Calculated properties

When doubly ordered perovskite NaYNiWO6 is calculated with r²SCAN+U, the me* is 11.00 m₀. We ran r2SCAN meta-GGA on Ti6Cr7 in R-3m and found that its total magnetic moment per atom is 0.02 Bohr magnetons per atom. We ran r²SCAN+rVV10 on CsYCdBr6 in P312 and found that its me* is 0.78 m₀. We ran r2SCAN meta-GGA on CaNi2GeP in I4mm and found that its interband ε2 at 3 eV is 13 and its interband ε2 at 5 eV is 6.2. When Cs2LiGaP2 in Ibam is calculated with r²SCAN+rVV10 shifted to the HSE06 gap, the theoretical absorption edge offset above Eg is 0.30 eV, the direct absorption onset at α = 10 μm⁻¹ is 2.95 eV, the 589 nm absorption coefficient due to k-conserving transitions is 0.042 per μm and the ideal solar conversion efficiency of a 0.5 micron thick PV cell without phonon-assisted absorption is 14.6 %. When AuSH in Aem2 is calculated with r²SCAN+rVV10, the energy spacing of the two uppermost valence bands is 1.82 eV. When RbV2AsO8 in P-3 is calculated with r2SCAN meta-GGA, the me* is 3.40 m₀. We ran r2SCAN meta-GGA on La3BeTiS7 in P63 and found that its me* in the ab plane is 44 m₀ and its me* along c is 2.5 m₀. We ran r2SCAN meta-GGA on Co2NiAl4 in R-3m and found that its unscreened intraband plasma energy is 4.31 eV, its smallest principal Drude plasma energy ħω_p is 2.36 eV, its lowest bulk plasmon energy is 18.26 eV, its −ε′/ε″ (633 nm) is 0.38, its solar absorptance at zero transmittance is 42 % and its T_vis of a 10 nm film is 35 %. When Mg3HfZr in P63mc is calculated with r2SCAN meta-GGA, the density of states at the Fermi level with spin-orbit coupling is 0.66 per eV per atom and the E_coh with spin-orbit coupling is 3.25 eV atom⁻¹. When V5Mn6Al in Immm is calculated with r2SCAN meta-GGA, the d ln μ/d ln V of the magnetic moment μ is 1.76 and the incompressibility K is 90.2 GPa. We ran r²SCAN+rVV10 on Cs2CuBr5 in I4mm and found that its average QTAIM charge of Cs is 0.85 e, its average QTAIM charge of Cu is 0.79 e and its average QTAIM charge of Br is -0.50 e.